formula	symmetry	case	functional	remark	result
TiPdAs	P-62m	-	TPSS	-	total magnetic moment per atom 0.19 μB per atom
RuAl7	P4/mmm	-	r²SCAN-L	-	mean atomic volume 14.9 A^3/atom
zirconium monotelluride	P4/nmm	ε_biax = +1.2% in the (001) plane	rVV10	-	lowest zone-centre optic mode frequency (negative when imaginary) 57.17 cm-1
Cd2Zn3S2Se3	Imm2	-	r²SCAN+D4	-	mean atomic volume 23.4 A^3/atom
Cu2ZnPbS4	I-4	-	DFT (r2SCAN)	without LO-TO splitting	top zone-centre optical mode 299 cm-1
SrGe2Se3	P-3m1	-	DFT (r2SCAN)	-	mean atomic volume 25.3 A^3/atom
WCo2	Immm	-	PBEsol+DMFT	-	maximum dynamically screened moment of a d shell in the paramagnetic state 0.303 μ_B; instantaneous d-shell moment (maximum over sites) 1.476 μ_B; quasiparticle mass enhancement 1.525
CaCdSi	P63/mmc	-	DFT (LDA)	without LO-TO splitting	top zone-centre optical mode 301 cm-1
BaSrFe2O6	Fm-3m	-	hybrid DFT (HSE06)	-	bulk modulus 160 GPa
MnFe2ZnN	P4/mmm	ε_biax = +2% in the (110) plane	r²SCAN+rVV10	-	N(E) within ~0.2 eV of E_F 0.450 states/eV per atom; spin polarization near E_F -66.44 %; maximum site-projected spin moment 3.273 μ_B; strain energy per atom 8.506 meV per atom; average of the two in-plane principal stresses (tension taken as positive) 5.784 GPa
As2SiO5	Cmc21	-	DFT-PBEsol	without LO-TO splitting	top zone-centre optical mode 1083 cm-1
VPd2	Immm	-2.4% uniaxial strain parallel to [001]	PET-MAD-S 1.6 (machine-learned potential)	-	strain energy per atom 4.675 meV per atom; uniaxial stress (+ tensile, − compressive) -4.765 GPa